We ran LAK on r2SCAN geometries on an In atom (bonded to 5 O and 1 H; to 6 O without the defect; 2.07 Å from the defect) at an O vacancy holding one H (charge +1; as H on metal; the missing O was bonded to 1 In and 3 Zn; nearest metals Zn at 1.8 Å, Zn at 2.0 Å, In at 2.2 Å, Zn at 2.6 Å and Ga at 3.3 Å) in a-InGaZnO₄ (remark: such values missed their lab check, which had only other elements; a learned potential made the glass) and found that its quadrupole coupling C_Q of ¹¹⁵In is 172 MHz.